We ran r²SCAN on tetragonal Si5C (space group I-4m2, #119) (at a pressure of 5 GPa) and found that its atomic volume is 16 Å³/atom.

When tetragonal ordered Mg0.2Zn0.8S0.2Se0.8 (space group I-4m2, #119) is calculated with r²SCAN, the lowest ω_opt(Γ) (< 0 if imaginary) is 50.04 1/cm.

When monoclinic CsGaSe2 (space group C2, #5) is calculated with PBEsol, the lowest ω_opt(Γ) (< 0 if imaginary) is 22.75 1/cm, the average ε∞ is 4.035 and the zero-frequency electronic refractive index (directional average) is 2.009.

When monoclinic Cd6SeS3Te2 (space group C2, #5) is calculated with SevenNet-l3i5+D3(BJ) (machine-learned potential), the bulk modulus B is 51 GPa.

When tetragonal YCo2Ag (space group P4/mmm, #123) (fixed ScCo2Ag cell) is calculated with r²SCAN, the lowest ω_opt(Γ) (< 0 if imaginary) is 119.4 1/cm.

We ran r²SCAN on triclinic ordered SiSbTe2.5Se0.5 (space group P1, #1) (remark: doubtful: it includes the strain energy of another functional's geometry) and found that its formation energy per atom is -0.2 eV/atom.

When rhombohedral In4NP2As (space group R3m, #160) (at a pressure of 8 GPa) is calculated with PET-MAD-S 1.6 (machine-learned potential), the lowest ω_opt(Γ) (< 0 if imaginary) is 27.97 1/cm.

We ran HSE06 on cubic Mg2La (space group Fd-3m, #227) and found that its lowest ω_opt(Γ) (< 0 if imaginary) is 53.32 1/cm.